MgPb [C2/m], (001) surface, 10.7 Å film
functional: EAM (force field)
surface energy: 0.54 J/m²

Sn3CGe2 [P3m1], (11-20) surface, 6.2 Å film
functional: r2SCAN meta-GGA
remark: doubtful
density of states within about 0.2 eV of the Fermi level: 0.225 states/eV per atom

(010)-oriented β-AlNaO2 surface, 7.1 Å film
functional: SCAN
remark: doubtful: it includes the strain energy of another functional's geometry
surface energy: 1.58 J/m²

rhombohedral CNZr3 [R-3, no. 148], neutral interstitial C (C_i), 30-atom cell, from the pure elements
functional: DFT-LDA
remark: doubtful: it includes the strain energy of another functional's geometry
formation energy: -1.58 eV

rhombohedral Al2AsGa2P3 [R3m, no. 160], neutral Al monovacancy (VAl) (next to 3 As and 1 P), 32-atom cell
functional: DFT-LDA
remark: doubtful
net spin moment of the cell: 0.170 μB
largest spin moment on one atom: 0.033 μB

RuNiSi [Pm]
functional: DFT (PBEsol)
density of states within about 0.4 eV of the Fermi level: 0.709 states/eV per atom

rhombohedral AlGa2O6Sc [R3, no. 146]
functional: DFT (PBEsol)
formation energy: -2.64 eV per atom

(110)-oriented rock-salt BaSe surface, 6.9 Å film
functional: SCAN
electron affinity: 2.23 eV
measured: BaSe (cubic, Fm-3m): electron affinity = 0.95 eV (298 K)

monoclinic GeNi2Pt6Si3 [Pm, no. 6]
functional: PET-OMat-S (machine-learned potential)
formation energy: -0.52 eV per atom

PbS2 [Ibam], Al substituting for Pb, under +1% of biaxial strain in the (100) plane, 1 in 8
functional: DFT (PBEsol)
computed gap between filled and empty levels: 0.000 eV

(100)-oriented tetragonal AlCoRu surface [I4mm, no. 107], 7.1 Å film
functional: DFT (PBEsol)
net magnetic moment: 0.46 μB per atom

NbMoReS6 [Cm], sheet, 3 layers
functional: r2SCAN+D3(BJ)
mean electron effective mass: 0.69 electron masses

cubic La4N3P [Pm-3m, no. 221]
functional: DFT (PBE)
remark: doubtful
shear modulus (Hill average): 56.75 GPa
Young's modulus (Hill average): 143.2 GPa
Poisson's ratio (Hill average): 0.261
longitudinal speed of sound in a polycrystal: 5.340 km/s
transverse speed of sound in a polycrystal: 3.035 km/s
elastic Debye temperature: 363.1 K

pyrite-type As2Si, neutral interstitial Si (Si_i), 24-atom cell, As-rich
functional: PET-OMat-S (machine-learned potential)
formation energy: 1.60 eV

monoclinic In2N5Sc3 [C2/m, no. 12], Cd dopant on an In site (CdIn), 25% Cd
functional: DFT (PBE)
lattice constant a: 10.27 Å
lattice constant b: 4.585 Å
lattice constant c: 7.305 Å
mean distance from the doped site to its 6 nearest neighbours: 2.398 Å
change in volume per atom: 0.488 %

(10-11)-oriented hexagonal CO3Rb2 surface [P6_3/mcm, no. 193], 4.1 Å film
functional: PBE0@PBE
computed smallest direct gap: 4.886 eV

hexagonal Al9BaFe2 [P6/mmm, no. 191]
functional: r2SCAN meta-GGA
remark: doubtful
density of states within about 0.4 eV of the Fermi level: 0.512 states/eV per atom

orthorhombic PbSe [Cmcm, no. 63], two-dimensional structure, 1 layer
functional: DFT-LDA
formation energy: -0.37 eV per atom

lonsdaleite (C) [P63/mmc], (10-10) surface, 17.4 Å film, hydrogen-capped
functional: r2SCAN meta-GGA
electron affinity: 0.51 eV

perovskite F3KMg
functional: DFT-LDA
remark: doubtful
hole mass (harmonic mean over directions): 2.317 m_e

TaNbN2 [P-6m2], (11-20) surface, 5.9 Å film
functional: DFT (PBE)
remark: doubtful: it includes the strain energy of another functional's geometry
surface energy: 2.83 J/m²

ScCd3 [P63/mmc], (0001) surface, 4.8 Å film
functional: r2SCAN meta-GGA
work function: 4.06 eV

trigonal Hf3S5Se [P31m, no. 157], two-dimensional structure, 1 layer
functional: DFT-LDA
ionization potential: 6.33 eV

trigonal HfS2Se2Ti [P-3m1, no. 164]
functional: PBE+D3(BJ)
remark: doubtful
density of states within about 0.4 eV of the Fermi level: 0.246 states/eV per atom

trigonal Cl6Cu3Li2Na [P31m, no. 157]
functional: r2SCAN meta-GGA
mean electron effective mass: 0.37 electron masses

(100)-oriented orthorhombic FeNi surface [Pmmn, no. 59], 6.3 Å film
functional: MEAM (force field)
surface energy: 2.21 J/m²

GeSi5N8 [Pm]
functional: PBE+D3(BJ)
computed widest gap near the Fermi level: 3.943 eV
computed gap between filled and empty levels: 3.943 eV

tetragonal Cr2SeTe [P4mm, no. 99]
functional: DFT (PBEsol)
net magnetic moment: 0.19 μB per atom

(100)-oriented tetragonal CdSnTe4Tl2 surface [I-42m, no. 121], 8.7 Å film
functional: DFT (PBE)
electron affinity: 4.31 eV

hexagonal Mo3S8Ti [P-6m2, no. 187]
functional: DFT-LDA
density of states within about 0.4 eV of the Fermi level: 0.138 states/eV per atom

tetragonal Cd2SeTe [P-4m2, no. 115], vanadium dopant on a Cd site, 1 in 16
functional: r2SCAN+rVV10
net spin moment of the cell: 3 μB
largest spin moment on one atom: 2.414 μB

Sc2O3 [R-3c], (0001) surface, 9.6 Å film
functional: WC
remark: doubtful: it includes the strain energy of another functional's geometry
surface energy: 1.20 J/m²